First-principles data

5-layer stack of MoS2 in AbA BcB CaC AbA CaC stacking, site order: bottom to top, uppercase = anion | DFT (LDA) (remark: not checked against measurements) | interlayer gap d between layers 1 and 2 from the bottom, measured between facing atomic planes: 2.889 Å | interlayer gap d between layers 2 and 3 from the bottom, measured between facing atomic planes: 2.898 Å | interlayer gap d between layers 3 and 4 from the bottom, measured between facing atomic planes: 2.898 Å | interlayer gap d between layers 4 and 5 from the bottom, measured between facing atomic planes: 2.889 Å
a 4-layer stack of WSe2 in AbA CaC AbA BaB stacking, sites lettered from the bottom, anions in capitals | r2SCAN+rVV10 | interlayer gap d between layers 1 and 2 from the bottom, measured between facing atomic planes: 3.278 Å | interlayer gap d between layers 2 and 3 from the bottom, measured between facing atomic planes: 3.273 Å | interlayer gap d between layers 3 and 4 from the bottom, measured between facing atomic planes: 3.263 Å